| Compound | System | Functional | Remark | O 1s binding energy shift without final-state effects, relative to the O average in the defect-free film [eV] | Initial-state contribution to the O 1s binding energy shift, referenced to the same atom with no defect present [eV] |
|---|---|---|---|---|---|
| InGaZnO₄ quenched into the amorphous state at 270 K ps⁻¹ | O atom (bonded to 1 In, 2 Ga and 1 Zn; 3.01 Å from the defect) at an O vacancy holding one H (charge -1; as H on metal; the missing O was bonded to 2 In and 1 Ga; nearest metals In at 1.8 Å, Ga at 2.1 Å, In at 2.4 Å, In at 3.5 Å and Ga at 3.5 Å) | DFT (r2SCAN) | not checked against measurements; a learned potential made the glass; it may ionize in a larger cell; metals trap two of the electrons, and in HSE06 such forms are almost never as stable as charge +1; without the cell's charged background, about 0.2 eV higher per unit of positive charge; with the core hole its sign may differ | 0.29 | -0.29 |
| amorphous InGaZnO_x (In/Ga/Zn molar ratio 5/1/6) | O atom (bonded to 4 Zn; 2.61 Å from the defect) at an O vacancy (charge +2; the missing O was bonded to 1 In, 1 Ga and 2 Zn; nearest metals Zn at 2.0 Å, Ga at 2.1 Å, In at 2.3 Å, Zn at 2.8 Å and Zn at 3.0 Å) | DFT (r2SCAN) | not checked against measurements; a learned potential made the glass; without the cell's charged background, about 0.2 eV higher per unit of positive charge; with the core hole its sign may differ | 0.61 | 0.78 |